Crystal & Case & Method & Remark & Result \\
\hline
clean (0001) surface of ruthenium & reaction MoO2(acac)2 → MoO2(acac)* + acac* (MoO2(acac)2 = bis(acetylacetonato)dioxomolybdenum), 10 Pa gas pressure, 1.57 nm² cell & transition-state theory on optB88-vdW//r²SCAN+rVV10 & r2SCAN+rVV10 missed its lab check on sticking probabilities; a bond of the adsorbed molecule is much longer than in the gas; a higher saddle may lie on the way; an unconfirmed saddle; with estimated vibrations & common logarithm of the forward reaction rate coefficient (per second, from the adsorbed state) at 250 °C 8.3 \\
clean (110) surface of tungsten & reaction MoCl5 → MoCl4* + Cl* at a full inhibitor layer of butanethiol (bound by BuSH → C4H9S* + ½ H2; 6.1 per nm²), supercell area of 1.48 nm² & optB88-vdW//r²SCAN+rVV10 & not checked against measurements; the inhibitors move aside, over an unknown barrier; the top may be a constrained point on the way into the layer & energy of the transition state with respect to the separated reactants 2.25 eV; shift of the transition-state energy by the inhibitor, inhibited less uninhibited surface, each at its best site 8.24 eV \\
dried amorphous SiO2, with strained, exposed Si and 1.4 free OH per nm² & bis(ethylcyclopentadienyl)ruthenium adsorbed on a full inhibitor layer of aniline (bound by aniline → C6H6N* + H*; 1.4 per nm²), less one molecule per cell,, 1.45 nm² cell & transition-state theory on HSE06-D3(BJ)//r²SCAN+rVV10 & not checked against measurements; crowded by its periodic images; one patch of a glass that a learned potential made; the slab has a lower form; with estimated vibrations & Arrhenius activation energy of molecular desorption at 250 °C 1.12 eV; base-10 logarithm of the rate constant for desorption of the intact molecule in s⁻¹ at 150 °C 4.8; base-10 logarithm of the rate constant for desorption of the intact molecule in s⁻¹ at 250 °C 7.4; base-10 logarithm of the rate constant for desorption of the intact molecule in s⁻¹ at 350 °C 9.1 \\
amorphous MoO$_3$ with an OH density of 4.1 nm⁻², as a model of native Mo oxide & reaction O-H* + MoCl5 → O-MoCl4* + HCl at a full inhibitor layer of pyridine (bound by pyridine → C5H4N* + H*; 2.0 per nm²), less one molecule per cell,, supercell area of 1.46 nm² & rev-vdW-DF2//r²SCAN+rVV10 & not checked against measurements; a structure isn't fully relaxed; one patch of a glass that a learned potential made & ΔE$_{rxn}$ (separated reactants → separated products) -0.89 eV \\
OH-terminated amorphous HfO$_2$ (6.7 OH nm⁻²) & reaction O-[C8H11O2Si]* + HfCp(NMe2)3 → O-Hf(C5H5)(NMe2)2* + [C8H11O2Si]NMe2* (HfCp(NMe2)3 = (cyclopentadienyl)tris(dimethylamido)hafnium) at a full inhibitor layer of trimethoxy(phenyl)silane (bound by SiPh(OMe)3 + H* → SiC8H11O2* + CH4O; 2.5 per nm²), less one molecule per cell,, 10 Pa gas pressure, 1.19 nm² cell & transition-state theory on ωB97M-V//r²SCAN+rVV10 & not checked against measurements; an unconfirmed saddle; one patch of a glass that a learned potential made; other bonds change too; the reference layer relaxed to a lower form; with estimated vibrations & common logarithm of the forward reaction rate coefficient (per second, from the adsorbed state) at 250 °C -7.0 \\
clean (100) surface of TiN & MoCl5 adsorbed on a full inhibitor layer of 1,3-diisopropylimidazol-2-ylidene (bound by IiPr → C9H15N2* + ½ H2; 1.7 per nm²), less one molecule per cell,, supercell area of 1.78 nm² & transition-state theory on optB88-vdW//r²SCAN+rVV10 & not checked against measurements; its electronic state is in doubt; with estimated vibrations & Arrhenius activation energy of molecular desorption at 400 °C 6.01 eV; base-10 logarithm of the rate constant for desorption of the intact molecule in s⁻¹ at 250 °C -38.6; base-10 logarithm of the rate constant for desorption of the intact molecule in s⁻¹ at 400 °C -25.7; base-10 logarithm of the rate constant for desorption of the intact molecule in s⁻¹ at 550 °C -17.5 \\
Cl/Si(100)-(2×1) at one Cl per dimer atom & (cyclopentadienyl)tris(dimethylamido)hafnium adsorbed, 10 Pa gas pressure, 1.18 nm² cell & transition-state theory on HSE06-D3(BJ)//r²SCAN+rVV10 & not checked against measurements; an electron probably moves on adsorption & log10(equilibrium coverage) of the molecularly adsorbed species at 250 °C, as a fraction of sites and with reactions neglected -9.4 \\
clean (111) surface of copper & reaction Ru(tmm)(CO)3 → Ru(tmm)(CO)2* + CO* (Ru(tmm)(CO)3 = tricarbonyl(trimethylenemethane)ruthenium) at a full inhibitor layer of trichloro(propyl)silane (bound by Si(nPr)Cl3 → SiC3H7Cl2* + Cl*; 2.0 per nm²), 10 Pa gas pressure, 1.48 nm² cell & transition-state theory on r²SCAN+rVV10 & not checked against measurements; a spectator ligand has slipped on or left its metal; the inhibitors move aside, over an unknown barrier; with estimated vibrations & lg(A/s⁻¹) for the forward reaction of the adsorbed reactant, T = 250 °C 12.6; common logarithm of the forward reaction rate coefficient (per second, from the adsorbed state) at 250 °C -5.8; log10(k$_{rev}$/s⁻¹) at 250 °C 11.9; log10 of the site-normalized forward reaction rate in s⁻¹ at 250 °C, treating the reaction as irreversible -14.8 \\